compound  space group  case  experiment  method  remark  result
Ca2Mn2O2SSe  P1  -  -  LDA  -  largest spin moment on one atom 4.484 μB
INbO$_{2}$  Pnma, No. 62  nanosheet, 1 monolayer  -  r²SCAN+D3(BJ)  -  cleavage energy 0.3 J/m²
AsRu$_{4}$S$_{4}$Sb$_{3}$  P1, No. 1  -  -  r2SCAN  -  formation energy -0.5 eV per atom
Mg$_{3}$N$_{2}$ (magnesium nitride)  R$\bar{3}$c, No. 167  -  Mg3N2 (Mn2O3 type, Ia-3): density 2.705 g/cm³ (X-ray)  HSE06  -  lattice constant a 5.381 Å; lattice constant c 14.24 Å; density 2.816 g/cm³; mean distance to the nearest neighbour 2.086 Å; shortest distance between two atoms 2.086 Å
V-Ir compound VIr$_{2}$  I4$_{1}$/amd, No. 141  (001) slab, 5.8 Å thick layer  -  PET-OMat-S (machine-learned potential)  -  surface energy 3.2 J/m²
Hf$_{2}$IrSi$_{2}$ (hafnium iridium silicide)  Immm, No. 71  (100) slab, 3.8 Å thick layer  -  r2SCAN  -  mean distance to the nearest neighbour 2.543 Å; distance between the film's outermost nuclei 2.298 Å; shortest distance between two atoms 2.417 Å
CaLa4Te5  I4/mmm  (110) surface, 12.7 Å film  -  PBEsol  -  surface energy 0.5 J/m²
ZrTiCu$_{2}$Si$_{4}$ (zirconium titanium copper silicide)  P4mm, No. 99  neutral Zr vacancy defect (Vac$_{\mathrm{Zr}}$), 32-atom cell, μ$_{i}$ = μ$_{i}$(pure element)  -  r2SCAN  -  formation energy 4.7 eV
Ca$_{2}$NiAuN (calcium nickel gold nitride)  P4/mmm, No. 123  neutral Ca vacancy defect (Vac$_{\mathrm{Ca}}$), 30-atom simulation cell  -  r2SCAN  -  largest shift of a host atom 0.180 Å
As$_{3}$B$_{5}$PSb  R3m, No. 160  -  -  r²SCAN+D3(BJ)-ATM  -  electron effective mass 0.31 electron masses
CaCdHP  P6$_{3}$mc, No. 186  -  -  HSE06  -  volume 19 Å³ per atom
Pt-Ni-Al compound Pt$_{6}$Ni$_{2}$Al  C2/m, No. 12  (100) slab, 8.1 Å thick layer  -  r²SCAN+rVV10  -  magnetic moment 0.4 μB per atom
Mg-Pt-Ag compound Mg$_{6}$Pt$_{5}$Ag  P2/m, No. 10  (001) slab, 20.5 Å thick layer  -  HISS  doubtful: it includes the strain energy of another functional's geometry  surface energy 1.3 J/m²
Li$_{2}$Mg$_{2}$BiAs (lithium magnesium bismuth arsenide)  P$\bar{4}$m2, No. 115  -  -  PET-OMAD-S (machine-learned potential)  -  shear modulus (Hill average) 27.11 GPa; Young's modulus (Hill average) 65.64 GPa; elastic constant C11 75.10 GPa; elastic constant C12 15.93 GPa; elastic constant C13 21.91 GPa; elastic constant C33 70.68 GPa
Pt4Se3SO16  Imm2  -  -  HSE06  doubtful: the cell and its end members may not have kept one structure  energy of mixing from PtSeO4 and PtSO4 in the Cmcm structure 1.611 meV/atom
U-Cu-Ga compound UCuGa  P6$_{3}$/mmc, No. 194  (10$\bar{1}$0) slab, 7.9 Å thick layer  -  PBEsol+SOC  -  magnetic moment 0.7 μB per atom
Hf-Fe-Ni compound Hf$_{6}$FeNi  C2/m, No. 12  neutral H interstitial (H$_{\mathrm{i}}$), 32-atom cell, μ$_{i}$ = μ$_{i}$(pure element)  -  HSE06  doubtful: it includes the strain energy of another functional's geometry  formation energy -0.7 eV
Pb$_{7}$S$_{6}$Se$_{2}$Sn  P2/m, No. 10  neutral Se vacancy defect (Vac$_{\mathrm{Se}}$), 32-atom simulation cell  -  Hartree-Fock  -  calculated widest gap near the Fermi level 3.897 eV; calculated gap between filled and empty levels 3.897 eV
Mg-Zn-Ga compound Mg$_{3}$ZnGa$_{4}$  P$\bar{1}$, No. 2  -  -  HSE12s  -  density of states within about 0.4 eV of the Fermi level 0.308 states/eV per atom
Ca-Mg-Bi compound CaMgBi  -  (100)-oriented slab, roughly 9 angstroms thick, using the ordered phase's crystallographic axes, outermost calcium atoms replaced by lanthanum  -  HSE06  -  calculated band gap 0.0 eV
HSe$_{2}$Y  P2$_{1}$/m, No. 11  nanosheet, N = 2 layers  -  LDA  -  electron affinity 4.4 eV
alpha-PbO2-type GeO2  Pbcn  Be substituting for Ge, 1 in 16  -  PBEsol  -  net spin moment of the cell 2 μB; largest spin moment on one atom 0.382 μB
Sc-V-Au compound ScVAu$_{4}$  P4/mmm, No. 123  (110) slab, 9.7 Å thick layer  -  PBEsol  -  surface energy 1.3 J/m²
Hf-Nb-Ag compound HfNbAg  -  (100)-oriented slab, thickness: approx. 8 Å  -  vdW-DF-cx  -  work function 3.3 eV
Li7Mn5O12  P2/m  Cr substituting for Mn (site 1 of 3), 1 in 10  -  PBEsol  -  substitution energy -0.7 eV
Zr-Fe-Cu compound Zr$_{3}$FeCu  C2/m, No. 12  (100) slab, 15.7 Å thick layer  -  r2SCAN  -  calculated band gap 0.0 eV
CoCr$_{2}$Te$_{4}$ (cobalt chromium telluride)  -  (001)-oriented slab, roughly 12 angstroms thick, using the ordered phase's crystallographic axes, outermost tellurium atoms replaced by selenium  -  PBEsol+DMFT  -  largest lasting moment of a d shell in the paramagnet 3.712 μB; largest instantaneous moment of a d shell 3.896 μB
AuCrTe$_{2}$ (gold chromium telluride)  R$\bar{3}$m, No. 166  (11$\bar{2}$0) slab, 7.9 Å thick layer  -  HSE12s  -  largest spin moment on one atom 3.738 μB
AsGaIn$_{2}$P$_{2}$(010)  Cm, No. 8  6.1 Å thick layer  -  HSE03  -  ionization energy 5.5 eV
AsBa$_{2}$Pt$_{6}$Si  R$\bar{3}$m, No. 166  -  -  PBEsol  -  formation energy -0.7 eV per atom
HgSeTe$_{7}$Zn$_{7}$  Pm, No. 6  -  -  HSE06  -  calculated widest gap near the Fermi level 1.450 eV; calculated gap between filled and empty levels 1.450 eV
wolframite-type MgMoO$_{4}$  -  Sc substituting for Mg (Sc$_{\mathrm{Mg}}$), substituted fraction x = 1/4  -  r2SCAN  -  substitution energy -1.7 eV